First-principles data

We ran r²SCAN+rVV10 on PbSe3 (space group No. 11) and found that its net moment is 0.00 μB per atom.
We ran r²SCAN on Au4GeMg5 (space group No. 123) and found that its net moment is 0.00 μB per atom.
When Fe3Si2 (space group No. 166) is calculated with r²SCAN, the net moment is 0.00 μB per atom.
We ran r²SCAN+rVV10 on AsCl5Rb2 (space group No. 14) and found that its net moment is 0.00 μB per atom.
We ran r²SCAN+U on CoLi5Mn2Ni2O10 (space group No. 1) and found that its net moment is 0.00 μB per atom.
When La3Mn4Sn4 (space group No. 71) is calculated with r²SCAN, the net moment is 0.00 μB per atom.
We ran r²SCAN on CaGa2GeN4 (space group No. 121) and found that its net moment is 0.00 μB per atom.
When MgHgTe2 (space group I-42d) is calculated with r²SCAN+rVV10, the net moment is 0.00 μB per atom.
When AgFe3Pt4 (space group No. 123) is calculated with r²SCAN, the net moment is 1.38 μB per atom.
We ran r²SCAN+rVV10 on BaCaTe4 (space group P4/nbm) and found that its net moment is 0.00 μB per atom.
When Cu2NiO5Si (space group No. 12) is calculated with r²SCAN+U, the net moment is 0.00 μB per atom.
We ran r²SCAN on Ir6MnRe (space group No. 123) and found that its net moment is 0.00 μB per atom.